1. monoclinic Sn4SeSTe2 (Pm, No. 6): revPBE0 (remark: doubtful: it includes the strain energy of another functional's geometry) energy of mixing from Sn2STe and Sn2SeTe in the Pmc21 structure 0.871 meV/atom